C vacancy near the interface of a SiO$_2$ layer on 4H-SiC(1$\bar{1}$00), 2.1 Å into the 4H-SiC from interface 2, at a site bonded to 4 Si; DFT (r2SCAN) (remark: one site in one model; shallow levels aren't counted; the defect moves or rebonds away from this site); trap charge state in equilibrium with E$_F$ at E$_v$ of 4H-SiC: 2 e; q(E$_F$ = E$_C$), 4H-SiC: -2 e